Simulation summary

| Compound | Space group | Case | Method | Volume [Å³/atom] |
|---|---|---|---|---|
| Al₂Ga₃N₃As₂ | C2 | (001)-plane biaxial strain: -3% | r2SCAN | 14.2 |